β-trisilicon tetranitride, gold at the silicon position (AuSi), q = -3, Au displaced from the lattice site, without electron-phonon scattering, isotropic average; r2SCAN + T-matrix and Boltzmann transport (remark: this method missed its lab check on dopants that give free carriers; the defect's scattering is probably a little low; rough, as it's largely extrapolated to long waves; this method makes the pure crystal's conductivity far too high); κL at 300 K with 1 × 10²¹ defects/cm³ 10.9 W/m·K
wurtzite GaN co-doped with Mg (8.33% of cation sites) and Ta (4.17% of cation sites), unstressed single-domain crystal, disorder represented by a single Ga42Mg4Ta2N48 quasirandom cell; r2SCAN+rVV10; clamped-ion term e33^(0) -0.85 C/m²; e33^int 1.78 C/m²; clamped-ion elastic stiffness constant c33 439 GPa
bare RuAl (110) substrate, O atom (bonded to C and Si, and to Ru of the surface) of intact adsorbed SiMe3(OMe), surface concentration Γ = 1.00 nm⁻²; r2SCAN ΔSCF on r2SCAN+rVV10 geometries (remark: its lab check passed, but had no case like this; at best metastable, as a reacted form is lower); BE(O 1s) relative to the Fermi edge with single-line experimental calibration 532.67 eV
cubic IrAl (Pm-3m), freestanding [100]-oriented nanowire, 0.59 nm in diameter,, 6 atoms per unit cell, composition Al3Ir3; DFT (r2SCAN); fraction of bulk bonds broken in the ideal cut (bond cutoff 3.11 Å) 43 %; fraction of undercoordinated atoms in the ideal bulk-cut structure 100 %
Ni vacancy on Al/Ni-terminated D513 Ni2Al3(11-20), non-reconstructed surface; DFT-PBEsol (remark: not checked against measurements; this ideal face wouldn't be stable in equilibrium); effective formation energy (stoichiometric bulk reference, 300 °C) 0.17 eV
a vacancy of P in free-standing monolayer phosphorene; r2SCAN+rVV10; stable defect charge q (EF = midgap) 0.00 e
a-SiN:H with 20 at.% H (Si44N62H26 model), reaction Si-N + H2S → Si-SH + H-N of one molecule with one Si-N bond, for the bond with the lowest-energy transition state found; r2SCAN on r2SCAN+rVV10 geometries (remark: barely checked against measurements; the glass is a bond-switching model; probably about 0.2 eV too low, to judge by coupled cluster on molecules); barrier height from the molecule's lowest-energy configuration adjacent to the bond 0.18 eV
free-standing HfO2 slab (parent phase: tetragonal P42/nmc, orientation: (001), cation layers: 6), indexing cell: 3.6 × 3.6 × 5.2 Å, adsorbate: O (as peroxide), coverage per face: 1 O per 25 Å² cell; HSE06 on r2SCAN+rVV10 geometries (remark: this method missed its lab check; it may have no barrier to the lower form; only metastable; the k-mesh can miss a band edge); IP (bulk VBM, higher-vacuum-level side) 9.06 eV; bulk-based ionization potential (IP) of the surface with lower E_vac 8.94 eV
gaseous As4, name: tetraarsenic; r2SCAN-D4//ωB97X-D3(BJ) (remark: not checked against measurements); AEA 0.44 eV; negative-ion vertical detachment energy 1.37 eV
the Σ25 (430)[001] symmetric tilt grain boundary in diamond-cubic Si; DFT (r2SCAN) (remark: may depend on the cell's size); maximum interstitial hole radius (hole center to nearest nucleus) 2.54 angstrom
an isolated pair of neutral Zn and Sb atoms, lowest electronic state found; scalar-relativistic r2SCAN; highest occupied molecular orbital energy at a separation of 0.3 Å -2.85 eV; highest occupied molecular orbital energy at a separation of 0.35 Å -3.11 eV; highest occupied molecular orbital energy at a separation of 0.4 Å -5.32 eV; highest occupied molecular orbital energy at a separation of 0.45 Å -1.67 eV; highest occupied molecular orbital energy at a separation of 0.5 Å -2.40 eV; highest occupied molecular orbital energy at a separation of 0.6 Å -2.35 eV
isolated Mo atom adsorbed on the clean α-MoO3(010) surface, prior to any reaction with the substrate; HSE06+D3(BJ)//r2SCAN+rVV10 (remark: the same calculation in r2SCAN+rVV10 missed its lab check; the program warned about an electronic state); Eb = E_slab + E_atom − E_slab+atom 4.66 eV
the gas-phase dissociative ionization e⁻ + RhCp(N2) → RhCp⁺ + N2 + 2 e⁻; PBE0-D3(BJ)//ωB97X-D3(BJ) (remark: not checked against measurements; a ground state's spin is unsure); thermodynamic energy threshold E_thr at 0 K 7.46 eV
the gas-phase reaction AlH2(OSiMe3) → AlH2 + OSiMe3; PBE0-D3(BJ); d(Al-O) to the leaving ligand in the reactant 1.676 angstrom; total Wiberg-Mayer bond index to the leaving ligand 0.82; compliance-based force constant of the bond that breaks 439 N/m; Σq_Bader over the atoms of the leaving ligand, reactant state -0.85 e; De (frozen fragment geometries) 554 kJ mol⁻¹
the gas-phase reaction Al(N(CH3)2)2Cp → Al(N(CH3)2)(CH3N)Cp + CH3; a collision-limit estimate on r2SCAN-D4//PBE0-D3(BJ) with Lindemann falloff (remark: not checked against measurements); decadic logarithm of the maximum rate coefficient in s⁻¹ at 300 °C in 100 Pa of N2 -8.5
bare tungsten(110), reaction aniline → C6H6N* + H* (by C-H scission), 1.13 nm² supercell, gas pressure 10 Pa; transition-state theory on optB88-vdW//r2SCAN+rVV10 (remark: r2SCAN+rVV10 missed its lab check on sticking probabilities; with estimated vibrations); log10 of the rate constant from the adsorbed state in s⁻¹ at 250 °C 6.1
gas-phase EI fragmentation TiClBr2 + e⁻ → [TiClBr]⁺ + Br + 2e⁻; B2GP-PLYP-D3(BJ)//ωB97X-D3(BJ) (remark: not checked against measurements); thermodynamic energy threshold E_thr at 0 K 11.85 eV
cubic Cu3Au (Pm-3m), superlattice intrinsic stacking fault on the (111) plane, fault vector 1/3[-1-12]; RPBE on r2SCAN geometries (remark: the same calculation in r2SCAN missed its lab check); fault energy per unit area 48.3 mJ/m²
a-In-Ga-Zn-O (In:Ga:Zn = 1:3:6) containing an H_i defect, -1 charge state, H–Zn bond lengths 1.70 Å and 1.75 Å, shortest H···O distance 2.55 Å; DFT (r2SCAN) (remark: a learned potential made the glass; this method's wavenumbers just missed their lab check); highest H vibrational frequency in the harmonic approximation 1422 cm-1; Bader charge on H -0.43 e
a-Al2O3 with a surface OH coverage of 7.2 per nm², MoO2Br2 adsorbed on a full inhibitor layer of bis(dimethylamino)dimethylsilane (bound by SiMe2(NMe2)2 + H* → SiC4H12N* + C2H7N; 1.8 per nm²), 1.11 nm² supercell; HSE06-D3(BJ)//r2SCAN+rVV10 (remark: not checked against measurements; includes a rearrangement of the surface; one patch of a glass that a learned potential made; the slab has a lower form); adsorption energy of the intact molecule, negative when bound -1.53 eV
titanium-doped β-Ga2O3 (C2/m) at a doping level of 9.5×10²⁰ cm⁻³ (2.5% of the gallium sites), ordered neutral dopants, site CN = 6 (O neighbors), undoped-host lattice (r2SCAN), w/o SOC; DFT (r2SCAN) (remark: not checked against measurements; dopant states pin the Fermi level, so the carrier count is an estimate); mean energy of the second-lowest minority-spin Ti d level in the conduction band (above the valence band edge) 5.81 eV; bottom of the second-lowest minority-spin Ti d level in the conduction band (above the valence band edge) 5.66 eV; top of the second-lowest minority-spin Ti d level in the conduction band (above the valence band edge) 5.92 eV; filling of the second-lowest minority-spin Ti d level in the conduction band 0.0 %; share on Ti of the second-lowest minority-spin Ti d level in the conduction band 60 %
a-Si2N2O with mixed termination (1.7 NH2 + 3.4 OH + 3.4 NH per nm²), reaction N-H* + Hf(NMe2)4 → N-Hf(NMe2)3* + HNMe2 (Hf(NMe2)4 = tetrakis(dimethylamido)hafnium), 1.18 nm² supercell, gas pressure 10 Pa; transition-state theory on r2SCAN+rVV10 (remark: this method missed its lab check on sticking probabilities; crowded by its periodic images; its edge-sharing tetrahedra may be unusually reactive; one patch of a glass that a learned potential made; the adsorbed molecule has a nearly broken bond; the saddle may be that of another motion; the slab has a lower form; with estimated vibrations); base-10 logarithm of the per-site net rate in s⁻¹ at 150 °C, assuming no competing reactions 1.7; base-10 logarithm of the per-site net rate in s⁻¹ at 250 °C, assuming no competing reactions -0.4; base-10 logarithm of the per-site net rate in s⁻¹ at 350 °C, assuming no competing reactions -1.8; base-10 logarithm of the per-site net rate in s⁻¹ at 450 °C, assuming no competing reactions -2.8
germanium (100)-(2×1) surface with one OH group and one hydrogen atom per dimer and the groups lined up on one side of the row, band of the rock of CH3 bonded to C (the 2nd highest in wavenumber of 3 such; 3 modes per cell) at the reacting site after the step O-H* + Hf(NEtMe)4 → O-Hf(NEtMe)3* + HNEtMe, cell area 1.3 nm²; r2SCAN+rVV10 (remark: the product may have lower forms); harmonic vibrational frequency (intensity-weighted average) 893 cm-1; harmonic frequency of the deuterated isotopologue (D replacing H) 729 cm-1
CH2C(CH2)NH2/Cu(111) adsorption system; r2SCAN+rVV10//rev-vdW-DF2 (remark: the same calculation in rev-vdW-DF2 missed its lab check); energy of formation from CH4(g), NH3(g) and H2(g) 3.04 eV